Zr2InN [R-3m], on the lattice of Ti2InN by DFT (r2SCAN) → mean nearest-neighbour (NN) spacing 2.343 Å, mean bond length between the Zr site and its 3 nearest neighbours 2.163 Å
2H delafossite AgAlO₂, shear strain of +3.38% between the [112̄0] and [0001] directions by DFT (r2SCAN) → mean nearest-neighbour (NN) spacing 1.965 Å, shortest Ag–X distance (X in the first shell) 2.111 Å, longest Ag bond length in the first coordination shell 2.111 Å
copper indium gallium sulfide (Cu₂InGaS₄) [I4̄, tetragonal], +1.5% uniaxial deformation along [110], cell otherwise fixed by hybrid DFT (HSE06) → mean nearest-neighbour (NN) spacing 2.339 Å, shortest In–X distance (X in the first shell) 2.477 Å, longest In bond length in the first coordination shell 2.482 Å
rubidium zinc arsenide (RbZnAs) [P6₃/mmc, hexagonal], constrained to the KZnAs lattice by hybrid DFT (HSE06) → mean nearest-neighbour (NN) spacing 2.819 Å, mean bond length between the Rb site and its 12 nearest neighbours 3.562 Å